DFT results

LiAg$_3$C$_4$N$_4$S$_4$ (space group P1) by PET-OMAD-S (machine-learned potential) -> bulk modulus 22 GPa